DFT results

1. BaCdMn2O6 (P-6m2): PET-OMat-S (machine-learned potential) lowest optical phonon frequency at Γ (imaginary shown as negative) -253.5 cm-1